Simulation summary

| Formula | Space group | Method | Largest sphere-integrated spin magnetic moment [μ_B] |
|---|---|---|---|
| Co5Sc6 | Immm | r²SCAN | 1.21 |
| Ti4Fe2In5 | P2/m | r²SCAN | 1.79 |